Computed values

| Formula | Symmetry | Theory | S-wave velocity of the polycrystalline material [km/s] | θ_D from the mean sound velocity [K] |
|---|---|---|---|---|
| ordered Na0.5Li0.5InO2 | I-4, tetragonal | PBEsol | 2.130 | 293.6 |
| ordered Zn0.5Cd0.25Hg0.25S | P-42m, tetragonal | Stillinger-Weber (force field) | 2.274 | 270.2 |
| Al2Co3Ga | P-3m1, trigonal | PET-OMAD-S (machine-learned potential) | 3.633 | 536.6 |
| MgCdZn2S4 | Cm | MACE-MPA-0 (machine-learned potential) | 2.522 | 299.1 |
| MgSSeTeZn2 | C2, monoclinic | PBEsol | 2.223 | 256.3 |
| Al3Ru2Ti | Amm2, orthorhombic | PET-OMat-S (machine-learned potential) | 3.452 | 469.9 |
| Cd3HgZn2Te3Se3 | Cm | PBEsol | 1.689 | 183.6 |
| H2Li2OS | Pmn21, orthorhombic | N12 | 3.153 | 474.4 |
| ordered Si1.75Ge1.25P4 | P1, triclinic | PET-MAD-S 1.6 (machine-learned potential) | 3.406 | 406.6 |
| F3Ge3O4P | P1, triclinic | r2SCAN | 1.653 | 214.2 |
| AsLa2NbO8 | I-4m2, tetragonal | HISS | 2.738 | 367.1 |
| Mg2O3Ta | P-3m1, trigonal | PBEsol | 3.855 | 598.6 |
| SnSi2Ge2O9 | C2 | PBEsol | 2.946 | 430.3 |
| AgAuGa2Se4 | P2/m, monoclinic | MACE-MPA-0+D3(BJ) (machine-learned potential) | 0.995 | 108.8 |
| Na2Li2Ca4SbAsP2 | Pm | PET-MAD-S 1.6 (machine-learned potential) | 2.873 | 319.4 |
| ordered In0.2Sc0.2Ga0.2Al0.4N | Cm, monoclinic | PET-OMAD-S (machine-learned potential) | 3.800 | 549.2 |